DFT results

Calculations on MnPd2Au2 in C2/m with r2SCAN yield a magnetic moment per atom of 0.00 μ_B/atom. Calculations on CoNi9Sb2 in P4/mmm with r2SCAN yield a ρ × λ (worst axis) of 24.6 ×10⁻¹⁶ Ω m² and a degree of transport spin polarisation of 22 %.